A free-standing 1 nm thick (0001) film of Cu$_2$Al$_3$ [P-3m1] (10 atomic layers, both faces Al-terminated and cut 0.95 Å above the next Cu layer) was studied in RPBE on rescaled r2SCAN geometries (remark: this method missed its lab check on elements' work functions), where its workfunction ϕ equals 4.16 eV.